Simulation summary

orthorhombic Ir1 Ta1 (Pmma), (011) surface orientation, in-plane transport direction orthogonal to [01-1], no grain boundaries, purely diffuse surface scattering
functional: PBEsol + a Boltzmann size-effect model
remark: not checked against measurements; its bulk resistivity comes from a calculation that missed its lab check; the lattice has imaginary phonons at 295 K in one or more functionals
thin-film resistivity at 295 K (5 nm thick): 55.3 μΩ cm
thin-film resistivity at 295 K (10 nm thick): 50.0 μΩ cm
thin-film resistivity at 295 K (20 nm thick): 47.4 μΩ cm